DFT results

crystal	space group	system	functional	result
TaMoSe4 (tantalum molybdenum selenide)	No. 187	uniaxial [11-20] strain of +3%, laterally clamped	PBE+D3(BJ)	average nearest-neighbor distance 2.560 Å; shortest center-to-vertex distance in the Ta coordination polyhedron 2.579 Å; maximum first-shell bond length around tantalum 2.599 Å
Br7ClTaY	No. 1	biaxially strained by +2.4% in the (100) plane, cell otherwise fixed	PBE+D3(BJ)	average nearest-neighbor distance 2.538 Å; shortest center-to-vertex distance in the Cl coordination polyhedron 2.402 Å; maximum first-shell bond length around chlorine 2.402 Å
Pt3Pd5Ge8 (platinum palladium germanide)	No. 6	biaxially strained by +1% in the (100) plane, cell otherwise fixed	PBE	average nearest-neighbor distance 2.522 Å; shortest center-to-vertex distance in the Pd coordination polyhedron 2.518 Å; maximum first-shell bond length around palladium 3.069 Å
PdTiMoSe6 (palladium titanium molybdenum selenide)	-	two-dimensional structure, ε_biax = -2.4% in plane	PBE	average nearest-neighbor distance 2.514 Å; thickness between the outermost atoms 3.977 Å; shortest center-to-vertex distance in the Pd coordination polyhedron 2.453 Å; maximum first-shell bond length around palladium 2.482 Å
MoS7TeW3	-	two-dimensional structure, ε_biax = +1.2% in plane	r2SCAN	average nearest-neighbor distance 2.437 Å; thickness between the outermost atoms 3.576 Å; shortest center-to-vertex distance in the Mo coordination polyhedron 2.409 Å; maximum first-shell bond length around molybdenum 2.431 Å
CoPtNi intermetallic	No. 44	uniaxial [100] strain of +1.5%, laterally clamped	PBEsol	average nearest-neighbor distance 2.542 Å; shortest center-to-vertex distance in the Ni coordination polyhedron 2.541 Å; maximum first-shell bond length around nickel 2.661 Å
InGa2AlSe6 (indium gallium aluminum selenide)	No. 146	uniaxial [0001] strain of -3%, laterally clamped	PBEsol	average nearest-neighbor distance 2.527 Å; shortest center-to-vertex distance in the Ga coordination polyhedron 2.523 Å; maximum first-shell bond length around gallium 2.645 Å
ScAgS2	R3m	+1.5% shear strain between [0001] and [11-20]	PBEsol	average nearest-neighbor distance 2.480 Å; shortest center-to-vertex distance in the Sc coordination polyhedron 2.525 Å; maximum first-shell bond length around scandium 2.617 Å
gallium telluride (GaTe)	-	two-dimensional structure, εxx = +1.5%, other strain components zero, x ∥ shortest lattice vector	PBEsol	average nearest-neighbor distance 2.553 Å; thickness between the outermost atoms 4.962 Å; shortest center-to-vertex distance in the Ga coordination polyhedron 2.438 Å; maximum first-shell bond length around gallium 2.676 Å
alumina (Al2O3)	No. 160	uniaxial [0001] strain of +2.4%, laterally clamped	PBE	average nearest-neighbor distance 1.893 Å; shortest center-to-vertex distance in the Al coordination polyhedron 1.753 Å; maximum first-shell bond length around aluminum 2.048 Å
Hf2Zr2WC5 (hafnium zirconium tungsten carbide)	No. 166	biaxially strained by +1% in the (0001) plane, cell otherwise fixed	PBEsol	average nearest-neighbor distance 2.284 Å; shortest center-to-vertex distance in the Zr coordination polyhedron 2.326 Å; maximum first-shell bond length around zirconium 2.338 Å
CoNiAl2	P4/mmm	on the lattice of CoPtAl2	PBE	average nearest-neighbor distance 2.571 Å; average distance from the Ni site to its 14 nearest neighbors 2.765 Å
germanium (Ge)	-	two-dimensional structure	PBEsol	average nearest-neighbor distance 2.343 Å; thickness between the outermost atoms 0.000 Å; lattice constant a 4.058 Å; average distance from the Ge site to its 3 nearest neighbors 2.343 Å
O6Si2Sn	No. 5	biaxially strained by -2.4% in the (001) plane, cell otherwise fixed	PBE	average nearest-neighbor distance 1.675 Å; shortest center-to-vertex distance in the O coordination polyhedron 1.636 Å; maximum first-shell bond length around oxygen 1.653 Å
TiW4Ru5 intermetallic	No. 123	biaxially strained by +2.4% in the (001) plane, cell otherwise fixed	r2SCAN	average nearest-neighbor distance 2.726 Å; shortest center-to-vertex distance in the W coordination polyhedron 2.760 Å; maximum first-shell bond length around tungsten 2.938 Å
Pb2HfZrO6 (lead hafnium zirconium oxide)	No. 123	in the Pb2HfTiO6 lattice	PBEsol	average nearest-neighbor distance 2.170 Å; average distance from the Zr site to its 6 nearest neighbors 2.014 Å